Within PBEsol, Ce2MgNi2 (P4/mbm) is found to have a log10(T$_{K}$ in K) of 3.5, a Ce 4f⁰ weight in the Kondo model of 37 % and an average 4f hybridisation strength Δ in the 3 eV window just below E$_{F}$ of 177 meV. tetragonal BiCeLa (I4/mmm, #139) was studied in PBEsol, where its log10(T$_{K}$ in K) equals 2.7, its Ce 4f⁰ weight in the Kondo model equals 12 % and its average 4f hybridisation strength Δ in the 3 eV window just below E$_{F}$ equals 76 meV.